Calculated properties

According to r2SCAN meta-GGA, B35 CoSn has a ρ_calc of 8.62 g/cc, an energy relative to competing phases of 52 meV/atom, a cohesion energy of 3.94 eV/atom and a DOS at EF of 0.51 per eV per atom.
At the r2SCAN+rVV10 level, rhombohedral V₃Tc₃MnRu in R-3m shows a ρ_calc of 9.34 g/cc, a cohesion energy of 5.96 eV/atom and a DOS at EF of 0.469 per eV per atom.
At the r2SCAN meta-GGA level, monoclinic Nb₄Si₃ in C2/c shows a ρ_calc of 6.83 g/cc, an energy relative to competing phases of 26 meV/atom, a cohesion energy of 6.35 eV/atom and a DOS at EF of 0.42 per eV per atom.
According to r2SCAN meta-GGA, Hf2TiN4 in Pnma has a ρ_calc of 9.84 g/cc, an energy relative to competing phases of 115 meV/atom and a cohesion energy of 6.93 eV/atom.